First-principles data

Formula & Space group & Functional & Calculated E_g [eV] \\
\hline
ZnNaP & P4/nmm & DD-r2SCANH with spin-orbit coupling & 1.90 \\
Sr2CuGeSi2 & Fmmm & PBEsol & 0.00 \\